Calculated properties

GGA-PBEsol run on Cd5Be3S7Te (space group Cm), uniaxial strain ∥ [010]: -3% finished: direction-averaged hole mass mh (harmonic mean) = 0.495 m0, elastic strain energy = 4.411 meV per atom, uniaxial stress (tension positive) = -2.126 GPa
r²SCAN run on InAl5As4Bi2 (space group P3m1), on the lattice of InAl5As4Sb2 finished: elastic stiffness coefficient c44 = 21.59 GPa, Poisson's ratio from the Hill-averaged bulk and shear moduli = 0.319, longitudinal acoustic velocity (polycrystalline average) = 4.430 km/s, transverse sound velocity vt of the polycrystalline aggregate = 2.284 km/s, θD from elastic constants = 257.6 K
PET-OMat-S (machine-learned potential) run on CoCu3Ni4 (space group P4/mmm) finished: ΔHf = 0.0 eV atom⁻¹
GGA-PBEsol run on FeNiLi2 (space group P4mm) (remark: without LO-TO splitting) finished: highest optical phonon frequency at Γ = 370 1/cm